(11-20) ε-indium(III) sulfide surface, 13.1 Å thick
functional: DFT (PBEsol)
surface energy: 0.6 J/m²

(110) TaIrZn₂ surface (space group F-43m), 13.1 Å thick
functional: HISS
remark: doubtful: it includes the strain energy of another functional's geometry
surface energy: 2.2 J/m²

(10-10) TiCoGe surface (space group P6₃mc), 10.3 Å thick
functional: DFT (PBEsol)
surface energy: 2.6 J/m²

(110) YMn₄Si₂ surface (space group Cmmm), 14.7 Å thick
functional: HSE06 hybrid DFT
remark: doubtful: it includes the strain energy of another functional's geometry
surface energy: 2.6 J/m²